An O atom (bonded to 2 Ga and 2 Zn; 2.84 Å from the defect) at an O vacancy holding one H (charge +1; as H on metal; the missing O was bonded to 2 Ga and 1 Zn; nearest metals Ga at 1.8 Å, Zn at 2.0 Å, Ga at 2.7 Å, Zn at 3.1 Å and Zn at 3.6 Å) in amorphous InGaZnO4 of low density (5.24 g/cm³) was studied in r²SCAN (remark: such values missed their lab check; a learned potential made the glass), where its ¹⁷O C_Q equals 2.39 MHz and its asymmetry ηQ of the quadrupole coupling tensor equals 0.66.